Computed values

Task: estimate the r²SCAN result for a 3C-SiC crystal (F-43m) with 3.0×10²¹ magnesium atoms per cubic centimeter incorporated on 6.25% of its carbon sites (periodic array of neutral dopants, at the undoped r2SCAN lattice, site symmetry 3m) (remark: not checked against measurements; another form is close in energy, and other methods may prefer it).
Answer: average bond length around Mg 2.265 Å, shortest bond length around Mg 2.081 Å, longest first-neighbour distance around the magnesium atom 2.802 Å, shift of Mg away from its nominal lattice site 1.43 Å, average nearest-neighbor distance of the replaced atom in the undoped crystal 1.887 Å and mean normal strain (ε_xx + ε_yy + ε_zz)/3 on freeing the cell 1.161 %